First-principles data

According to optB88-vdW on rev-vdW-DF2 geometries, an ordered monolayer of the phosphonic acid C7H9O3P (R-PO(OH)2 → RPO3H* + H*, R = benzyl, H* on a surface anion) on bare (1̄11) surface of the monoclinic polymorph of ZrO₂ (2.25 molecules per nm², 1 per cell) (remark: this kind of calculation missed its lab check; such changes were mostly too negative; protons moved, so the layer isn't quite the equation's product) has a work function change upon coating (vacuum level shift, no band bending) of -0.67 eV. According to rev-vdW-DF2, an ordered monolayer of the phosphonic acid C12H27O3P (R-PO(OH)2 → RPO3H* + ½ H2, R = dodecyl) on clean Al(111) (4.15 molecules per nm², 2 per cell) (remark: this kind of calculation missed its lab check; such changes were mostly too negative; a thicker slab binds a little more weakly) has a work-function modification Δϕ due to the coating of -1.68 eV. According to optB88-vdW on rev-vdW-DF2 geometries, an ordered monolayer of the carboxylic acid C8H8O2 (R-COOH → RCOO* + H*, R = benzyl, H* on a surface anion) on clean rutile SnO₂(110) slab (3.11 molecules per nm², 2 per cell) (remark: this kind of calculation missed its lab check; sensitive to the slab's thickness; such changes were mostly too negative) has a work function change upon coating (vacuum level shift, no band bending) of -1.58 eV.